Simulation summary

| Crystal | Space group | Functional | Remark | Energy relative to the Pccn structure [meV/atom] |
|---|---|---|---|---|
| antimony trioxide (Sb2O3) | P2_1/c | r2SCAN+rVV10 | doubtful: it includes the strain energy of another functional's geometry | 27.44 |